Relaxed structures from a DFT study of the etch step CF4(g) → CF (on 3 Ta) + 3 F (each on 3 Ta) (CF4 breaking its C-F bond) on bare Ta(110)

They can include metastable forms and reference structures, such as a clean host or a free molecule. Learned potentials proposed many of the starting structures, and made any amorphous part.

A slab (CF4Ta64), relaxed in r2SCAN+rVV10 with the first 32 atoms held:
69
Lattice="11.4097 0 0 -3.8032 10.7572 0 0 0 25" pbc="T T F"
Ta 0.951 1.345 6
Ta 3.803 1.345 6
Ta 6.656 1.345 6
Ta 9.508 1.345 6
Ta 0 4.034 6
Ta 2.852 4.034 6
Ta 5.705 4.034 6
Ta 8.557 4.034 6
Ta -0.951 6.723 6
Ta 1.902 6.723 6
Ta 4.754 6.723 6
Ta 7.606 6.723 6
Ta -1.902 9.412 6
Ta 0.951 9.412 6
Ta 3.803 9.412 6
Ta 6.656 9.412 6
Ta 0 0 8.329
Ta 2.852 0 8.329
Ta 5.705 0 8.329
Ta 8.557 0 8.329
Ta -0.951 2.689 8.329
Ta 1.902 2.689 8.329
Ta 4.754 2.689 8.329
Ta 7.606 2.689 8.329
Ta -1.902 5.379 8.329
Ta 0.951 5.379 8.329
Ta 3.803 5.379 8.329
Ta 6.656 5.379 8.329
Ta -2.852 8.068 8.329
Ta 0 8.068 8.329
Ta 2.852 8.068 8.329
Ta 5.705 8.068 8.329
Ta 0.951 1.345 10.65
Ta 6.656 1.345 10.65
Ta 9.508 1.345 10.65
Ta 0 4.034 10.65
Ta 2.853 4.034 10.65
Ta 8.557 4.034 10.65
Ta -0.951 6.723 10.65
Ta 1.901 6.723 10.65
Ta 4.754 6.723 10.649
Ta 7.607 6.724 10.649
Ta -1.901 9.413 10.65
Ta 3.803 9.413 10.649
Ta 6.656 9.413 10.649
Ta 3.803 1.345 10.65
Ta 5.705 4.034 10.65
Ta 0.951 9.413 10.65
Ta 0 0.001 12.886
Ta 2.852 0 12.886
Ta 5.705 0.001 12.886
Ta 8.557 0.001 12.886
Ta -0.951 2.689 12.886
Ta 1.902 2.69 12.885
Ta 4.755 2.689 12.887
Ta 7.607 2.689 12.886
Ta -1.901 5.379 12.886
Ta 0.949 5.38 12.884
Ta 3.805 5.377 12.883
Ta 6.659 5.379 12.884
Ta -2.852 8.068 12.886
Ta -0.001 8.068 12.886
Ta 2.85 8.071 12.882
Ta 5.706 8.068 12.88
F 3.819 6.081 16.3
C 3.934 6.025 17.623
F 4.519 4.889 17.964
F 4.666 7.044 18.041
F 2.732 6.088 18.17

A slab (CF4Ta64), relaxed in r2SCAN+rVV10 with the first 32 atoms held:
69
Lattice="11.4097 0 0 -3.8032 10.7572 0 0 0 25" pbc="T T F"
Ta 0.951 1.345 6
Ta 3.803 1.345 6
Ta 6.656 1.345 6
Ta 9.508 1.345 6
Ta 0 4.034 6
Ta 2.852 4.034 6
Ta 5.705 4.034 6
Ta 8.557 4.034 6
Ta -0.951 6.723 6
Ta 1.902 6.723 6
Ta 4.754 6.723 6
Ta 7.606 6.723 6
Ta -1.902 9.412 6
Ta 0.951 9.412 6
Ta 3.803 9.412 6
Ta 6.656 9.412 6
Ta 0 0 8.329
Ta 2.852 0 8.329
Ta 5.705 0 8.329
Ta 8.557 0 8.329
Ta -0.951 2.689 8.329
Ta 1.902 2.689 8.329
Ta 4.754 2.689 8.329
Ta 7.606 2.689 8.329
Ta -1.902 5.379 8.329
Ta 0.951 5.379 8.329
Ta 3.803 5.379 8.329
Ta 6.656 5.379 8.329
Ta -2.852 8.068 8.329
Ta 0 8.068 8.329
Ta 2.852 8.068 8.329
Ta 5.705 8.068 8.329
Ta 0.95 1.344 10.649
Ta 9.508 1.344 10.65
Ta 8.557 4.034 10.65
Ta 7.606 6.723 10.65
Ta -1.902 9.412 10.649
Ta 0.95 9.413 10.65
Ta 3.803 9.413 10.65
Ta 6.656 9.412 10.649
Ta 3.803 1.345 10.65
Ta 6.655 1.345 10.65
Ta 0 4.034 10.65
Ta 2.853 4.034 10.651
Ta 5.705 4.033 10.651
Ta -0.951 6.723 10.65
Ta 1.901 6.723 10.65
Ta 4.754 6.723 10.65
Ta 8.557 -0.001 12.886
Ta 1.901 2.69 12.88
Ta 4.755 2.687 12.886
Ta 7.607 2.687 12.887
Ta 10.457 2.689 12.885
Ta 0.947 5.381 12.885
Ta 3.805 5.379 12.885
Ta 6.657 5.378 12.886
Ta 9.506 5.378 12.886
Ta -2.853 8.067 12.886
Ta -0.001 8.068 12.884
Ta 2.851 8.069 12.885
Ta 5.705 8.068 12.885
Ta -0.951 10.755 12.887
Ta 1.902 10.756 12.886
Ta 7.605 10.756 12.885
F 1.515 4.99 16.503
F 3.664 5.252 16.456
F 2.82 3.281 16.745
C 2.668 4.569 17.005
F 2.674 4.761 18.313
